Simulation summary

Compound & Case & Method & Remark & Segregation energy at the most stable site, relative to the most stable site in bulk Mo (negative = bound) [eV] \\
\hline
Cu at the Σ5 (210)[001] symmetric tilt boundary in body-centred cubic Mo & 1.13 at/nm² of solute & r²SCAN & this method missed its lab check & -1.05 \\